HSE06 hybrid DFT predicts that a Ti–O defect pair (Ti$_{\mathrm{Al}}$–O$_{\mathrm{N}}$) in 2H-aluminum nitride (charge 0, spin 1, about Cs symmetry, nucleus: Al with 4 N at 1.85 to 1.92 Å, 2.98 Å from the atom with the most spin, mean of 2 alike) (remark: the isotropic part lacks core polarization) has a smallest-magnitude principal value of the ²⁷Al hyperfine tensor of 5.94 MHz, a ²⁷Al principal hyperfine constant A$_{ii}$ (middle in magnitude) of 6.55 MHz and a largest-magnitude principal value of the ²⁷Al hyperfine tensor of 7.56 MHz. HSE06 hybrid DFT gives C on Al's site next to C on Al's site in alpha-Al2O3 in R-3c (charge +3, spin 1/2, about C1 symmetry, nucleus: Al with 6 O at 1.83 to 2.00 Å, 1.89 Å from the atom with the most spin) (remark: the isotropic part lacks core polarization) a smallest-magnitude principal value of the ²⁷Al hyperfine tensor of -21.7 MHz, a ²⁷Al principal hyperfine constant A$_{ii}$ (middle in magnitude) of -24.5 MHz and a largest-magnitude principal value of the ²⁷Al hyperfine tensor of -25.1 MHz.